Be₂Ta₃ (space group #127) | r2SCAN | density 13.24 g/cm³ | formation energy ΔEcp relative to the most competing phases -4 meV atom⁻¹ | E_coh 6.50 eV atom⁻¹ | D(EF) 0.69 per eV per atom; vs experiment: density 13.27 g/cm³ (X-ray density)
Al₃ErBaSiO₃N₄ (space group #186), (112̄0) facet | r2SCAN (remark: 4f levels left out) | valence band maximum below the vacuum level 5.2 eV